Zr4C3N [Pm-3m, no. 221]
functional: r2SCAN meta-GGA
average volume per atom: 12.8 Å³ per atom

CsRbP2S6 [Pmmn]
functional: r2SCAN meta-GGA
magnetization M: 0.00 μB/atom

BaSr8CaSi4Se8 [R-3m, no. 166], neutral missing Se atom, Se-rich
functional: r2SCAN meta-GGA
E_form: 4.80 eV

Ba2Cu3Ag(112) [Imm2, no. 44]
functional: r2SCAN meta-GGA
surface energy: 0.56 J m-2

AgVO4 [C2/c, no. 15]
functional: r2SCAN meta-GGA
G-modulus: 15 GPa
E: 37 GPa

BiCdO2Br [P4mm, no. 99]
functional: r²SCAN+rVV10
magnetization M: 0.00 μB/atom

Hf2TaWC4 [Pmmn, no. 59]
functional: DFT (PBEsol)
incompressibility: 310 GPa

Ag4MgAl3O8(10-11) [R-3m, no. 166], slab: large
functional: the study of adsorption in BEEF-vdW (on RPBE's structures)
σ_BEEF-vdW(ΔE_ads(O)): 0.13 eV
BEEF-vdW uncertainty in the adsorption energy of OOH: 0.39 eV
BEEF-vdW error estimate for the adsorption energy of O relative to that of OOH: 0.30 eV